Calculated properties

* layered hexagonal (held flat) Al0.75Sc0.25N with La on 8.33% of the cation sites, clamped to the wurtzite phase's (0001) plane at +2% biaxial strain, one quasi-random Al32Sc12La4N48 cell: r²SCAN+rVV10 CN_eff(Al) 3.7, average length of bonds to Al 1.900 Å, CN_eff(La) 4.5, average length of bonds to La 2.296 Å, CN_eff(Sc) 4.3, average length of bonds to Sc 2.074 Å
* nonpolar Pbcn phase of Hf0.5Zr0.5O2 with 3.12% cation-site Al and 1.56% anion-site F substitution, unstressed, disorder represented by a single Zr16Hf15AlO63F quasirandom cell: r²SCAN+rVV10 CN_eff(Al) 5.9, average length of bonds to Al 1.935 Å, CN_eff(Hf) 5.8, average length of bonds to Hf 2.079 Å, CN_eff(Zr) 5.8, average length of bonds to Zr 2.094 Å
* planar-constrained layered hexagonal phase of Al0.75Sc0.25N with 8.33% of the cations replaced by Zn and 8.33% of the anions by O, unstressed, disorder represented by a single Al32Sc12Zn4N44O4 quasirandom cell: r²SCAN+rVV10 CN_eff(Al) 4.5, average length of bonds to Al 1.960 Å, CN_eff(Zn) 4.6, average length of bonds to Zn 2.072 Å, CN_eff(Sc) 4.8, average length of bonds to Sc 2.099 Å
* Al0.75Sc0.25N with 8.33% cation-site La doping in the layered-hexagonal (h-BN-type) phase, layers held planar, unstressed, disorder represented by a single Al32Sc12La4N48 quasirandom cell: r²SCAN+rVV10 CN_eff(Al) 4.3, average length of bonds to Al 1.972 Å, CN_eff(La) 4.8, average length of bonds to La 2.343 Å, CN_eff(Sc) 4.7, average length of bonds to Sc 2.120 Å
* tetragonal polymorph of Hf0.5Zr0.5O2 (P42/nmc) with 9.38% of its cation sites taken by Al and 9.38% by P, unstressed, disorder represented by a single Hf13Zr13Al3P3O64 quasirandom cell: r²SCAN+rVV10 (remark: the tetragonal cell is distorted, and is tetragonal only on average) CN_eff(Al) 5.5, average length of bonds to Al 1.920 Å, CN_eff(Hf) 6.4, average length of bonds to Hf 2.123 Å, CN_eff(Zr) 6.3, average length of bonds to Zr 2.124 Å
* vacancy-compensated Zn-doped wurtzite AlN (Zn on 6.25% of cation sites, vacancies on 2.08% of N sites), unstressed, disorder represented by a single Al45Zn3N47 quasirandom cell: r²SCAN+rVV10 CN_eff(Al) 3.9, average length of bonds to Al 1.886 Å, CN_eff(Zn) 3.6, average length of bonds to Zn 1.994 Å, CN_eff(N) 4.0, average length of bonds to N 1.890 Å
* anatase TiO2 co-doped with 1 Al on Ti and 1 F on O sites per 16 formula units, lowest in energy of the configurations tested, no applied stress, space group Pm: r²SCAN+rVV10 (remark: not checked against measurements) CN_eff(Al) 6, maximum atomic displacement of Al relative to its ideal position 0.03 Å, maximum atomic displacement of O relative to its ideal position 0.10 Å, maximum atomic displacement of F relative to its ideal position 0.15 Å
* rock salt AlN with Mg on 2.08% of the cation sites and O on 2.08% of the anion sites, stress-free, one quasi-random Al47MgN47O cell: r²SCAN+rVV10 CN_eff(Al) 6.0, average length of bonds to Al 2.017 Å, CN_eff(Mg) 6.0, average length of bonds to Mg 2.086 Å, CN_eff(N) 6.0, average length of bonds to N 2.018 Å